Formula & Space group & System & Theory & Remark & Result \\
\hline
cubic ruthenium monoaluminide (RuAl) & Pm3̄m & [100] tensile test at a constant confining pressure of 4 GPa, other stresses relaxed, stress and strain measured from the hydrostatically compressed state & r2SCAN meta-GGA & - & lateral strain ε_lat parallel to [010] at 1% axial extension -0.3 %; lateral strain ε_lat parallel to [010] at 2.5% axial extension -0.8 %; lateral strain ε_lat parallel to [010] at 5% axial extension -1.5 %; lateral strain ε_lat parallel to [010] at 7.5% axial extension -2.2 %; lateral strain ε_lat parallel to [010] at 10% axial extension -2.8 %; lateral strain ε_lat parallel to [010] at 12.5% axial extension -3.4 % \\
cubic indium monophosphide (InP) & F4̄3m & under uniaxial tension along [110], all other stress components relaxed & r2SCAN meta-GGA & - & transverse strain perpendicular to the loading direction and to [001] at 15% tensile strain 0.5 %; transverse strain perpendicular to the loading direction and to [001] at 17.5% tensile strain 0.6 %; transverse strain perpendicular to the loading direction and to [001] at 20% tensile strain 0.7 %; transverse strain perpendicular to the loading direction and to [001] at 22.5% tensile strain 0.9 %; transverse strain perpendicular to the loading direction and to [001] at 24.1% tensile strain 0.9 %; transverse strain perpendicular to the loading direction and to [001] at 25% tensile strain 0.9 % \\
Si & Fd-3m & under a constant hydrostatic tension of 2 GPa, in tension along [100], other stresses relaxed, stress and strain counted from the hydrostatic state & r2SCAN meta-GGA & - & lateral strain ε_lat parallel to [010] at 30% axial extension -3.9 %; lateral strain ε_lat parallel to [010] at 32.5% axial extension -5.1 % \\
PtAl2 & Fm-3m & fluorite-type structure, in tension along [111], other stresses relaxed & r2SCAN meta-GGA & - & lateral strain ε_lat parallel to [11̄0] at 15% axial extension -5.2 % \\
tetragonal tungsten silicide (WSi₂) & I4/mmm & C11b, tension ∥ [001] plus a constant hydrostatic stress σh = 2 GPa (tensile), other σij relaxed, σ and ε referenced to the state under σh alone & r2SCAN meta-GGA & past the first instability in r2SCAN & transverse strain perpendicular to the loading direction and to [100] at 10% tensile strain -1.5 %; transverse strain perpendicular to the loading direction and to [100] at 12.5% tensile strain -1.9 %; transverse strain perpendicular to the loading direction and to [100] at 15% tensile strain -2.2 %; transverse strain perpendicular to the loading direction and to [100] at 16.2% tensile strain -2.3 %; transverse strain perpendicular to the loading direction and to [100] at 17.5% tensile strain -2.4 %; transverse strain perpendicular to the loading direction and to [100] at 20% tensile strain -2.6 % \\
W & Im-3m & in tension along [221], other stresses relaxed & r2SCAN meta-GGA & - & transverse strain perpendicular to the loading direction and to [11̄0] at 1% tensile strain -0.3 %; transverse strain perpendicular to the loading direction and to [11̄0] at 2.5% tensile strain -0.6 %; transverse strain perpendicular to the loading direction and to [11̄0] at 5% tensile strain -1.3 %; transverse strain perpendicular to the loading direction and to [11̄0] at 7.5% tensile strain -2.0 %; transverse strain perpendicular to the loading direction and to [11̄0] at 10% tensile strain -2.9 %; transverse strain perpendicular to the loading direction and to [11̄0] at 12.5% tensile strain -3.7 % \\
hexagonal cobalt metal (Co) & P6₃/mmc & uniaxial tension along [21̄1̄0] superimposed on a constant hydrostatic tensile stress of 2 GPa, other stress components relaxed, stress and strain relative to the hydrostatic state & DFT (PBEsol) & - & transverse strain perpendicular to the loading direction and to [0001] at 1% tensile strain -0.4 %; transverse strain perpendicular to the loading direction and to [0001] at 2.5% tensile strain -1.0 %; transverse strain perpendicular to the loading direction and to [0001] at 5% tensile strain -2.1 %; transverse strain perpendicular to the loading direction and to [0001] at 6.2% tensile strain -2.7 %; transverse strain perpendicular to the loading direction and to [0001] at 7.5% tensile strain -3.3 %; transverse strain perpendicular to the loading direction and to [0001] at 8.4% tensile strain -3.7 % \\
Ge & Fd-3m & under a constant hydrostatic pressure of 8 GPa, in tension along [100], other stresses relaxed, stress and strain counted from the hydrostatic state & r2SCAN meta-GGA & - & transverse strain perpendicular to the loading direction and to [010] at 1% tensile strain -0.3 %; transverse strain perpendicular to the loading direction and to [010] at 2.5% tensile strain -0.8 %; transverse strain perpendicular to the loading direction and to [010] at 5% tensile strain -1.5 %; transverse strain perpendicular to the loading direction and to [010] at 7.5% tensile strain -2.1 %; transverse strain perpendicular to the loading direction and to [010] at 10% tensile strain -2.7 %; transverse strain perpendicular to the loading direction and to [010] at 12.5% tensile strain -3.2 % \\
cubic titanium(III) nitride (TiN) & Fm3̄m & under uniaxial compression along [100], all other stress components relaxed & r2SCAN meta-GGA & past the first instability in r2SCAN & lateral strain in the [010] direction at 26% axial compression 9.1 %; lateral strain in the [010] direction at 28% axial compression 11.2 %; lateral strain in the [010] direction at 30% axial compression 14.5 % \\
GaAs & F-43m & ordered alloy with Sb on 1 of 4 As sites, neutral Ga4As3Sb cell of symmetry P-43m, in tension along [111], other stresses relaxed & r2SCAN meta-GGA & - & transverse strain perpendicular to the loading direction and to [11̄0] at 1% tensile strain -0.2 %; transverse strain perpendicular to the loading direction and to [11̄0] at 2.5% tensile strain -0.4 %; transverse strain perpendicular to the loading direction and to [11̄0] at 5% tensile strain -0.7 %; transverse strain perpendicular to the loading direction and to [11̄0] at 7.5% tensile strain -1.0 %; transverse strain perpendicular to the loading direction and to [11̄0] at 10% tensile strain -1.2 %; transverse strain perpendicular to the loading direction and to [11̄0] at 12.5% tensile strain -1.4 % \\
hexagonal gallium mononitride (GaN) & P6₃mc & hexagonal wurtzite, uniaxial [0001] tension superimposed on a constant hydrostatic tensile preload of 2 GPa, other stresses relaxed, stress and strain zeroed after preloading & r2SCAN meta-GGA & - & lateral strain ε_lat parallel to [21̄1̄0] at 13.2% axial extension -1.1 %; lateral strain ε_lat parallel to [21̄1̄0] at 13.8% axial extension -1.1 %; lateral strain ε_lat parallel to [21̄1̄0] at 14.4% axial extension -1.1 %; lateral strain ε_lat parallel to [21̄1̄0] at 15% axial extension -1.0 % \\
CoSi2 & Fm-3m & fluorite-type structure, under a constant hydrostatic tension of 2 GPa, in tension along [111], other stresses relaxed, stress and strain counted from the hydrostatic state & r2SCAN meta-GGA & the structure may change to another form before the highest stress; past the first instability in r2SCAN & transverse strain perpendicular to the loading direction and to [11̄0] at 25% tensile strain -5.2 %; transverse strain perpendicular to the loading direction and to [11̄0] at 27.5% tensile strain -5.6 %; transverse strain perpendicular to the loading direction and to [11̄0] at 30% tensile strain -6.0 %; transverse strain perpendicular to the loading direction and to [11̄0] at 32.5% tensile strain -6.4 %; transverse strain perpendicular to the loading direction and to [11̄0] at 35% tensile strain -6.9 %; transverse strain perpendicular to the loading direction and to [11̄0] at 37.5% tensile strain -7.6 % \\
C & Fd-3m & in tension along [211], other stresses relaxed & r2SCAN meta-GGA & - & lateral strain ε_lat parallel to [011̄] at 15% axial extension -0.7 % \\
trigonal lanthanum sesquioxide (La₂O₃) & P3̄m1 & A-type structure, in tension along [10-10], other stresses relaxed & r2SCAN meta-GGA & - & transverse strain perpendicular to the loading direction and to [1̄21̄0] at 1% tensile strain -0.2 %; transverse strain perpendicular to the loading direction and to [1̄21̄0] at 2.5% tensile strain -0.5 %; transverse strain perpendicular to the loading direction and to [1̄21̄0] at 5% tensile strain -0.8 %; transverse strain perpendicular to the loading direction and to [1̄21̄0] at 7.5% tensile strain -1.0 %; transverse strain perpendicular to the loading direction and to [1̄21̄0] at 10% tensile strain -1.2 %; transverse strain perpendicular to the loading direction and to [1̄21̄0] at 12.5% tensile strain -1.3 % \\
Ru & P63/mmc & under a constant hydrostatic pressure of 8 GPa, in tension along [2-1-10], other stresses relaxed, stress and strain counted from the hydrostatic state & r2SCAN meta-GGA & - & transverse strain perpendicular to the loading direction and to [0001] at 1% tensile strain -0.3 %; transverse strain perpendicular to the loading direction and to [0001] at 2.5% tensile strain -0.7 %; transverse strain perpendicular to the loading direction and to [0001] at 5% tensile strain -1.3 %; transverse strain perpendicular to the loading direction and to [0001] at 7.5% tensile strain -2.0 %; transverse strain perpendicular to the loading direction and to [0001] at 10% tensile strain -2.8 %; transverse strain perpendicular to the loading direction and to [0001] at 12.5% tensile strain -3.6 % \\
monoclinic gallium sesquioxide (Ga₂O₃) & C2/m & beta gallium oxide type, a longest, b shortest, beta = 104 deg, stretched along [100] with all other strains free to relax & r2SCAN meta-GGA & - & lateral strain ε_lat parallel to [010] at 11.2% axial extension -2.8 %; lateral strain ε_lat parallel to [010] at 12.5% axial extension -3.0 % \\
Al3Sc & Pm-3m & L12 structure, in tension along [100], other stresses relaxed & r2SCAN meta-GGA & past the first instability in r2SCAN & lateral strain ε_lat parallel to [010] at 30% axial extension -3.3 %; lateral strain ε_lat parallel to [010] at 32.5% axial extension -3.5 %; lateral strain ε_lat parallel to [010] at 35% axial extension -3.8 % \\
cubic carborundum (SiC) & F4̄3m & under uniaxial tension along [111], all other stress components relaxed & r2SCAN meta-GGA & - & transverse strain perpendicular to the loading direction and to [11̄0] at 1% tensile strain -0.1 %; transverse strain perpendicular to the loading direction and to [11̄0] at 2.5% tensile strain -0.2 %; transverse strain perpendicular to the loading direction and to [11̄0] at 5% tensile strain -0.3 %; transverse strain perpendicular to the loading direction and to [11̄0] at 7.5% tensile strain -0.4 %; transverse strain perpendicular to the loading direction and to [11̄0] at 10% tensile strain -0.4 %; transverse strain perpendicular to the loading direction and to [11̄0] at 12.5% tensile strain -0.5 % \\
cubic molybdenum (Mo) & Im3̄m & under uniaxial tension along [211], all other stress components relaxed & r2SCAN meta-GGA & - & transverse strain perpendicular to the loading direction and to [011̄] at 15% tensile strain -3.3 %; transverse strain perpendicular to the loading direction and to [011̄] at 17.5% tensile strain -3.5 %; transverse strain perpendicular to the loading direction and to [011̄] at 20% tensile strain -3.6 %; transverse strain perpendicular to the loading direction and to [011̄] at 21.2% tensile strain -3.6 %; transverse strain perpendicular to the loading direction and to [011̄] at 22.5% tensile strain -3.1 % \\
trigonal silicon(IV) oxide (SiO₂) & P3₁21 & α-quartz structure, uniaxial tension along [101̄0], all other stress components relaxed & r2SCAN meta-GGA & - & lateral strain ε_lat parallel to [1̄21̄0] at 12.5% axial extension -2.1 %; lateral strain ε_lat parallel to [1̄21̄0] at 15% axial extension -2.5 %; lateral strain ε_lat parallel to [1̄21̄0] at 17.5% axial extension -2.8 %; lateral strain ε_lat parallel to [1̄21̄0] at 20% axial extension -3.0 %; lateral strain ε_lat parallel to [1̄21̄0] at 22.5% axial extension -3.2 %; lateral strain ε_lat parallel to [1̄21̄0] at 25% axial extension -3.4 % \\
Rh & Fm-3m & under a constant hydrostatic pressure of 4 GPa, in tension along [100], other stresses relaxed, stress and strain counted from the hydrostatic state & r2SCAN meta-GGA & run without spin, though a magnetic state lies lower at the highest stress & transverse strain perpendicular to the loading direction and to [010] at 1% tensile strain -0.3 %; transverse strain perpendicular to the loading direction and to [010] at 2.5% tensile strain -0.7 %; transverse strain perpendicular to the loading direction and to [010] at 5% tensile strain -1.4 %; transverse strain perpendicular to the loading direction and to [010] at 7.5% tensile strain -2.0 %; transverse strain perpendicular to the loading direction and to [010] at 10% tensile strain -2.5 % \\
TaN & P-6m2 & WC-type structure, in compression along [0001], other stresses relaxed & r2SCAN meta-GGA & past the first instability in r2SCAN & lateral strain in the [21̄1̄0] direction at 22% axial compression 6.2 %; lateral strain in the [21̄1̄0] direction at 24% axial compression 7.3 %; lateral strain in the [21̄1̄0] direction at 25% axial compression 8.6 %; lateral strain in the [21̄1̄0] direction at 25.5% axial compression 9.5 %; lateral strain in the [21̄1̄0] direction at 26% axial compression 11.0 % \\
orthorhombic nickel monosilicide (NiSi) & Pnma & MnP prototype, lattice parameters b < a < c, [010] compression with the remaining stresses relaxed to zero & r2SCAN meta-GGA & - & lateral strain in the [100] direction at 6% axial compression 3.2 % \\
orthorhombic titanium disilicide (TiSi₂) & Fddd & structure type C54, axis convention c > a > b, tensile axis [011], other σij = 0 & r2SCAN meta-GGA & past the first instability in r2SCAN & transverse strain perpendicular to the loading direction and to [100] at 12.5% tensile strain -3.3 %; transverse strain perpendicular to the loading direction and to [100] at 15% tensile strain -3.8 %; transverse strain perpendicular to the loading direction and to [100] at 17.5% tensile strain -4.4 %; transverse strain perpendicular to the loading direction and to [100] at 20% tensile strain -4.9 % \\
hexagonal aluminium nitride (AlN) & P6₃mc & wurtzite phase, under uniaxial tensile stress in the [0001] direction & r2SCAN meta-GGA & - & lateral strain ε_lat parallel to [21̄1̄0] at 1% axial extension -0.2 %; lateral strain ε_lat parallel to [21̄1̄0] at 2.5% axial extension -0.4 %; lateral strain ε_lat parallel to [21̄1̄0] at 5% axial extension -0.8 %; lateral strain ε_lat parallel to [21̄1̄0] at 7.5% axial extension -1.0 %; lateral strain ε_lat parallel to [21̄1̄0] at 10% axial extension -1.2 %; lateral strain ε_lat parallel to [21̄1̄0] at 12.5% axial extension -1.3 % \\
Cu & Fm-3m & in tension along [111], other stresses relaxed & r2SCAN meta-GGA & past the first instability in r2SCAN & transverse strain perpendicular to the loading direction and to [11̄0] at 22.5% tensile strain -3.0 %; transverse strain perpendicular to the loading direction and to [11̄0] at 25% tensile strain -3.2 %; transverse strain perpendicular to the loading direction and to [11̄0] at 27.5% tensile strain -3.3 % \\
rhombohedral lithium metatantalate (LiTaO₃) & R3c & LiNbO₃-type crystal, [101̄1] tensile test, cell otherwise free to relax & r2SCAN meta-GGA & past the first instability in r2SCAN & lateral strain ε_lat parallel to [1̄21̄0] at 15% axial extension -1.7 %; lateral strain ε_lat parallel to [1̄21̄0] at 17.5% axial extension -1.7 %; lateral strain ε_lat parallel to [1̄21̄0] at 18.9% axial extension -1.6 %; lateral strain ε_lat parallel to [1̄21̄0] at 20% axial extension -1.5 %; lateral strain ε_lat parallel to [1̄21̄0] at 21.2% axial extension -1.4 %; lateral strain ε_lat parallel to [1̄21̄0] at 22.5% axial extension -1.1 % \\
cubic indium monoarsenide (InAs) & F4̄3m & under uniaxial tension along [100], all other stress components relaxed & r2SCAN meta-GGA & - & transverse strain perpendicular to the loading direction and to [010] at 1% tensile strain -0.4 %; transverse strain perpendicular to the loading direction and to [010] at 2.5% tensile strain -0.9 %; transverse strain perpendicular to the loading direction and to [010] at 5% tensile strain -1.6 %; transverse strain perpendicular to the loading direction and to [010] at 7.5% tensile strain -2.4 %; transverse strain perpendicular to the loading direction and to [010] at 10% tensile strain -3.1 %; transverse strain perpendicular to the loading direction and to [010] at 12.5% tensile strain -3.7 % \\
cubic boron nitride (BN) & F4̄3m & under uniaxial tension along [111], all other stress components relaxed & r2SCAN meta-GGA & - & transverse strain perpendicular to the loading direction and to [11̄0] at 10% tensile strain -0.7 %; transverse strain perpendicular to the loading direction and to [11̄0] at 10.6% tensile strain -0.7 %; transverse strain perpendicular to the loading direction and to [11̄0] at 11.2% tensile strain -0.8 %; transverse strain perpendicular to the loading direction and to [11̄0] at 12.5% tensile strain -1.0 % \\
hexagonal trisilicon tetranitride (Si₃N₄) & P6₃/m & β-Si₃N₄-type phase, tensile loading in the [0001] direction, all other stresses zero & r2SCAN meta-GGA & - & lateral strain ε_lat parallel to [21̄1̄0] at 1% axial extension -0.2 %; lateral strain ε_lat parallel to [21̄1̄0] at 2.5% axial extension -0.4 %; lateral strain ε_lat parallel to [21̄1̄0] at 5% axial extension -0.9 %; lateral strain ε_lat parallel to [21̄1̄0] at 7.5% axial extension -1.4 %; lateral strain ε_lat parallel to [21̄1̄0] at 10% axial extension -1.8 %; lateral strain ε_lat parallel to [21̄1̄0] at 12.5% axial extension -2.3 % \\
tetragonal titanium monoaluminide (TiAl) & P4/mmm & L10 structure, in tension along [001], other stresses relaxed & r2SCAN meta-GGA & - & lateral strain ε_lat parallel to [100] at 1% axial extension -0.3 %; lateral strain ε_lat parallel to [100] at 2.5% axial extension -0.8 %; lateral strain ε_lat parallel to [100] at 5% axial extension -1.5 %; lateral strain ε_lat parallel to [100] at 7.5% axial extension -2.1 %; lateral strain ε_lat parallel to [100] at 10% axial extension -2.8 %; lateral strain ε_lat parallel to [100] at 12.5% axial extension -3.3 % \\
cubic columbium (Nb) & Im3̄m & under uniaxial tension along [110], all other stress components relaxed & r2SCAN meta-GGA & the structure may change to another form before the highest stress; past the first instability in r2SCAN & lateral strain ε_lat parallel to [001] at 45% axial extension -7.9 % \\